First-principles data

We ran DFT (r2SCAN) on BaHgAsF (P4/nmm) (at 1.5 GPa) (remark: doubtful) and found that its c is 9.152 Å.
When tetragonal lithium tetrachlorogallate (#82) (at 1 GPa) is calculated with hybrid DFT (HSE06) (remark: doubtful: two programs disagree under PBEsol), the c is 10.21 Å, the mean nearest-neighbor separation is 2.211 Å, the distance from gallium to the closest atom in its first coordination shell is 2.183 Å, the longest Ga bond length in the first coordination shell is 2.183 Å and the volume change is -13.61 %.